Simulation summary

* 4H-germanium (P63/mmc), zinc substitutional (site 2 of 2), 1 in 32: hybrid DFT (HSE06) calculated occupied-unoccupied gap 0.000 eV